| compound | system | method | remark | Gibbs free energy increase at 25 °C between the two points that define the ωB97M-V barrier [kJ/mol] |
|---|---|---|---|---|
| the aqueous cleavage of the Hf-O bond of Hf(OH)3-OTi(OH)3 (a cluster model of doped or mixed HfO2) by F⁻ | 3 further explicit waters, etchant at 1 mol/L, a path on which the metal first binds the new group | B3LYP-D4/C-PCM | this method missed its lab check; the metal has fewer neighbors than in many solids, so may react far more easily than its film; the metal may hold too few waters; ωB97M-V's barriers on metals are below measured ones; forms with a further bridge, which can be much lower, were left out | 55.1 |
| NH₃-promoted aqueous-phase hydrolysis of the Al-O linkage in the Al(OH)₂(H₂O)-OAl(OH)₂(H₂O) cluster representing Al₂O₃ | hydrolytic pathway, 1 M etchant, 3 added explicit waters | B3LYP-D4/C-PCM | this method missed its lab check; the metal has fewer neighbors than in many solids, so may react far more easily than its film; the metal may hold too few waters; ωB97M-V's barriers on metals are below measured ones; forms with a further bridge, which can be much lower, were left out | 45.9 |